Calculated properties

r²SCAN run on LaGaSn2 (P4/mmm) finished: volume-normalized absorption cross section of a small nanosphere in water (400–700 nm) = 13 μm²/μm³, volume-normalized absorption cross section of a small nanosphere in water (700–1350 nm) = 2.7 μm²/μm³
r²SCAN run on AgGaAl2 (P4/mmm) finished: average QTAIM atomic volume of Ag = 20.0 Å³, average QTAIM atomic volume of Ga = 18.8 Å³, average QTAIM atomic volume of Al = 13.8 Å³
r²SCAN+U run on NiAsO₃ (P1) finished: largest local spin moment inside an integration sphere = 1.71 μB
r²SCAN+rVV10 run on ZnGe₂F₆ (C2/c) (remark: elastically unstable) finished: elastic stiffness constant C11 = 22.4 GPa, elastic stiffness constant C12 = 8.7 GPa, elastic stiffness constant C13 = 6.1 GPa, elastic stiffness constant C22 = 18.0 GPa, elastic stiffness constant C23 = 3.2 GPa, elastic stiffness constant C33 = 33.0 GPa
r²SCAN run on Cu₃GeO₁₀P₂ (P2₁/m) finished: bulk/shear modulus ratio = 1.96, speed of longitudinal sound waves = 5.99 km s⁻¹, vt = 3.30 km s⁻¹, vm = 3.68 km s⁻¹, θD = 489 K, lower limit of lattice thermal conductivity = 1.4 W/(m K)
r²SCAN run on Rb2Zr(PO4)2 (P-3) finished: E_above_hull = 0.0 meV per atom, E_coh = 5.64 eV/atom, ρ = 3.34 g cm⁻³
r²SCAN+rVV10 shifted to the HSE06 gap run on barium zinc antimonide Ba₂ZnSb₂ (Cmc2₁) finished: n(0) = 3.30, ε∞ = 10.9, refractive index at 589 nm = 4.14, Δn (long-wavelength limit) = 0.056, Δn at 589 nm = 0.233, direct absorption onset at α = 1 μm⁻¹ = 1.06 eV
r²SCAN+rVV10 run on cesium scandium indium iodide Cs₂ScInI₆ (Fm3̄m) finished: calculated minimum vertical band gap in the presence of SOC = 1.82 eV
r²SCAN run on Ti₆Rh₅Cu intermetallic (Immm) finished: Vzz(Cu) = 2.99 ×10²¹ V/m², η of the EFG at Cu = 0.03, magnitude of CQ(Cu) = 15.9 MHz, Cu NQR frequency ν_NQR (highest line) = 7.95 MHz
HSE06 run on portlandite CaO₂H₂ finished: calculated direct band gap = 6.13 eV, calculated band gap in the presence of spin-orbit coupling = 6.12 eV
r²SCAN run on CaIn₆Ga₂ intermetallic (C2/m) finished: n(Ga 4p) per atom summed over filled states = 2.2, mean energy of the filled gallium 4p states measured from the Fermi level = -2.99 eV
r²SCAN+rVV10 run on UBr₂F (R3m) finished: n(U 6d) per atom summed over filled states = 1.2, centre of gravity of the occupied U 6d states with respect to the top of the valence band = -5.47 eV, n(U 5f) per atom summed over filled states = 3.2, centre of gravity of the occupied U 5f states with respect to the top of the valence band = -0.19 eV, n(Br 4p) per atom summed over filled states = 5.3, centre of gravity of the occupied Br 4p states with respect to the top of the valence band = -4.13 eV
HSE06 run on beta-Na₂PO₃F finished: calculated direct band gap = 6.56 eV, calculated band gap in the presence of spin-orbit coupling = 6.56 eV
r²SCAN run on YSnS (P4/nmm) finished: resistivity–mean free path product along the worst axis = 68.6 ×10⁻¹⁶ Ω m²
r²SCAN run on LaRh2Sb (Pnma) finished: average interband dielectric loss factor ε″ over the 800–2500 nm band = 29
r²SCAN+rVV10 run on IrY₈Ge₃Te₄ (R3̄m) finished: plasma energy = 1.62 eV, RMS Fermi velocity = 2.50 ×10⁵ m/s, resistivity–mean free path product (ρλ) = 50.4 ×10⁻¹⁶ Ω m²
r²SCAN run on Zr₂MoNi intermetallic (P4/mmm) finished: real part of the dielectric constant at a wavelength of 633 nm = -2.3, dielectric loss factor ε″ at 633 nm wavelength = 25
r²SCAN run on MgCd₂P₂O₈ (P1̄) finished: calculated electronic band gap = 3.71 eV
r²SCAN run on SiO₂ (P2₁/c) finished: elastic stiffness constant C44 = 24.4 GPa, elastic stiffness constant C55 = 27.4 GPa, elastic stiffness constant C66 = 45.0 GPa, elastic stiffness constant C15 = -0.5 GPa, elastic stiffness constant C25 = 16.4 GPa, elastic stiffness constant C35 = 0.9 GPa
r²SCAN run on LaTa₂Ru₂ intermetallic (I4/mmm) finished: interband ε2 at 3 eV = 19, interband ε2 at 5 eV = 13
r²SCAN run on strontium tantalum oxide Sr₃TaO₆ (P2₁/c) finished: d ln μ/d ln V of the magnetic moment μ = 0.21, bulk modulus under hydrostatic loading = 106 GPa
r²SCAN run on Sc₂ZrRh intermetallic (P4/mmm) finished: average QTAIM atomic volume of Sc = 12.2 Å³, average QTAIM atomic volume of Zr = 29.7 Å³, average QTAIM atomic volume of Rh = 26.6 Å³
r²SCAN+rVV10 shifted to the HSE06 gap run on Sr2PaP3 (C2/m) finished: index of refraction at 589 nm for light polarized perpendicular to the ab-plane = 3.65, refractive index at 589 nm for light polarized along a = 4.39, index of refraction for b-polarized light (589 nm) = 4.50
r²SCAN run on RhPd5Al6 (Cmmm) finished: resistivity–mean free path product along the worst axis = 9.72 ×10⁻¹⁶ Ω m²